monoclinic HfO2 (space group P21/c, No. 14), vacancy–aluminum defect pair (V_O–Al_Hf), most favourable atomic arrangement for each defect charge | DD-r2SCAN (remark: the supercell may bias an open shell's anisotropy; not checked against measurements) | slope of the defect formation energy versus biaxial strain in the (001) plane (tensile positive) for charge state 0: 118 meV/% | ∂E_form/∂ε for [100] uniaxial loading with free lateral relaxation, tensile strain positive, charge 0: 8 meV/%
Ru(0001) with 4.0 F/nm² on the terrace, etch step *RuF + *F → RuF2(g) (the Ru is an adatom, and takes F from the terrace), simulation cell with a 1.01 nm² cross-section parallel to the surface | RPBE//r2SCAN+rVV10 (remark: not checked against measurements; the open-shell product is less sure) | effective barrier including desorption, defined as the largest rise from any state to a later state: 3.10 eV
indium gallium zinc oxide (InGaZnO4) (space group P2/m, No. 10), nitrogen–fluorine defect pair (N_O–F_O), Ga and Zn ordered in rows, charge 0, on the O site with 2 Ga at 1.88 to 2.15 Å and 2 Zn at 1.97 Å and the O site with 2 Ga at 1.89 to 1.90 Å and 2 Zn at 1.99 to 2.34 Å, atom: N with 2 Ga at 1.86 to 1.90 Å and 2 Zn at 1.96 to 2.02 Å, part of the defect | r2SCAN ΔSCF (remark: such values missed their lab check) | N 1s XPS chemical shift vs. N on the O site (q = -1): 0.73 eV | initial-state contribution to the N 1s core-level shift relative to substitutional N on the O site in charge state -1: 0.73 eV | core-hole screening contribution to the N 1s binding-energy shift with respect to substitutional N_O with charge -1: 0.00 eV
SiO2 glass, one N2 molecule, at the bottleneck of one simulation cell, within a ring of 9 Si and 9 O, centered 2.58 Å from the nearest atom of the unperturbed glass, shortest contact N···O 2.75 Å | PBE0-D3(BJ) on r2SCAN+rVV10 geometries (remark: not checked against measurements; a learned potential made the glass) | percolation barrier for permeation through the glass, measured from the free gas: 0.06 eV | migration barrier from the lowest-energy site to the highest saddle point on the most favorable path through the glass: 0.33 eV
diamond cubic Si, nickel–aluminum defect pair (Ni_i–Al_Si), charge 0, spin 1/2, about Cs symmetry, nucleus: Si with 4 Si at 2.36 Å, 5.88 Å from the atom with the most spin, mean of 2 alike | DFT-HSE06 | Voronoi spin population of the atom: 0.015 electrons | s-orbital spin population in the atom's PAW sphere: 0.001 electrons | integrated p spin density inside the atomic PAW sphere: 0.006 electrons | Nd↑ − Nd↓ in the atom's PAW sphere: 0.001 electrons
the reaction MoO2Br2* → MoOBr2* + O* on Mo(110) precovered with 10.7 H per nm², 1.12 nm² cell | RPBE//rev-vdW-DF2 (remark: the layer rearranges into a higher form than its reference, and a lower one may exist) | Ea,app (from the gas-phase reactant): -1.85 eV | TS energy shift, covered minus clean surface, gas-referenced: 1.12 eV